Calculated properties

Calculations on ZrCl4 [P2/c] (at 6 GPa) with LDA yield a mean electron mass of 1.19 m_e.

Calculations on a nanosheet of ordered W<sub>0.25</sub>Mo<sub>0.75</sub>S<sub>2</sub> with PBEsol yield a mean electron mass of 0.44 m_e.

With r²SCAN+rVV10, we obtain for MgHgS2 [R3m] a mean electron mass of 0.12 m_e.

With PBEsol, we obtain for nitratine (sodium nitrate) (sheared by +2.25% between the [0001] and [11-20] axes) (remark: doubtful) a mean electron mass of 2.36 m_e.

With PBE, we obtain for CdZnW<sub>2</sub>O<sub>8</sub> [P2] a mean electron mass of 1.65 m_e.

With PBEsol, we obtain for Sr<sub>2</sub>HfTiO<sub>6</sub> [P4/mcc] a mean electron mass of 0.86 m_e.

With PBE, we obtain for HfSnSiGeO<sub>8</sub> [I-4m2] a mean electron mass of 0.39 m_e.

Calculations on MgTi<sub>2</sub>P<sub>2</sub>O<sub>10</sub> [P2<sub>1</sub>/c] with PBEsol (remark: doubtful) yield a mean electron mass of 3.25 m_e.